We ran r2SCAN molecular dynamics on the recoil ejection of HfCl from the surface of initially bare amorphous HfO2, then modified (O replaced by 2 Cl: 2.5 per nm²) (kick along the outward normal to the group HfCl as a whole with ligands that it shared with its neighbours, which has 3 Hf-O, 3 Hf-Cl and 1 Cl-Hf bonds to the surface and whose Hf lies 3.63 Å below the highest atom, 1.19 nm² cell at 0 K, one trajectory after a recoil of 19.79 eV, the departing fragment being the kicked atoms with any ligands that hung on them, less any that have broken away) (remark: may be off, as the trajectory didn't conserve energy well; a learned potential made the glass) and found that its height gained by the departing fragment at t = 130.42 fs is 3.51 Å, its height gained by the departing fragment at t = 163.42 fs is 4.02 Å, its height gained by the departing fragment at t = 211.41 fs is 4.51 Å, its height gained by the departing fragment at t = 256.41 fs is 5.02 Å, its height gained by the departing fragment at t = 315.03 fs is 5.51 Å and its height gained by the departing fragment at t = 361.02 fs is 6.01 Å. When the recoil ejection of GaCl from the surface of amorphous InGaZnO4 slab, bare before 7.7 HCl per nm² were added (kick along the outward normal to the group GaCl as a whole with ligands that it shared with its neighbours, which has 3 Ga-O, 1 Ga-Cl and 1 Cl-Zn bonds to the surface and whose Ga lies 4.11 Å below the highest atom, 1.16 nm² cell at 0 K, one trajectory after a recoil of 12.54 eV, the departing fragment being the kicked atoms with any ligands that hung on them, less any that have broken away) is calculated with r2SCAN molecular dynamics (remark: may be off, as the trajectory didn't conserve energy well; a learned potential made the glass), the height gained by the departing fragment at t = 380.26 fs is 6.50 Å and the height gained by the departing fragment at t = 441.58 fs is 7.00 Å.